DFT results

O-vacancy defect near the interface between Si₄O₅N₂ and Si(001), 0.8 Å into the amorphous Si4O5N2 from interface 1, total charge 0, reaction: among the atoms of Si-Si + H2, a step that breaks H-H and forms Si-H and Si-H by HSE06 + transition-state theory with a kT/h prefactor (remark: one path at one site in one model; a more direct path may be much lower; not checked against measurements) -> log10 of the zero-point-corrected forward rate per second (at 125 °C) 4.5, log10 of the zero-point-corrected forward rate per second (at 400 °C) 8.2, log10 of the zero-point-corrected reverse rate per second (at 125 °C) -22.7, log10 of the zero-point-corrected reverse rate per second (at 400 °C) -7.9